Simulation summary

AgCuAs₂S₂ (P2₁/c), 2 + 2 superlattice / PET-OMAD-S (machine-learned potential) / formation energy: -0.11 eV/atom
Ta-Pt compound TaPt$_2$ (Cmcm) / DFT (LDA) / density of states within about 0.4 eV of the Fermi level: 0.443 states/eV per atom
ordered ZnIn$_{0.5}$Ga$_{0.5}$PO (Pm), 2 + 2 superlattice / DFT-PBEsol / formation energy: -0.74 eV/atom
ordered HgSn$_{0.5}$Ge$_{0.5}$AsP (C2), 1 + 1 superlattice / TPSS (remark: doubtful: it includes the strain energy of another functional's geometry) / formation energy: 0.05 eV/atom